| crystal | symmetry | system | method | result |
|---|---|---|---|---|
| Ti2Pt2GeSi | R3m | - | PBEsol | directionally averaged hole effective mass (harmonic mean) 0.698 m_e; VRH shear modulus G 68.83 GPa; Hill-averaged Young's modulus 182.3 GPa; C11 278.8 GPa; C12 127.8 GPa |
| CaAgIn | I4/mmm | - | LDA | heat of formation -0.41 eV atom⁻¹ |
| Fe3Co4Ge2 | P-3m1 | - | PET-OMat-S (machine-learned potential) | heat of formation -0.14 eV atom⁻¹ |
| ScNbO4 | Cmc2_1 | ε_biax = +0.8% in the (001) plane | HSE06 | lowest optical-branch frequency at the BZ center (negative for an imaginary mode) 43.45 cm^-1 |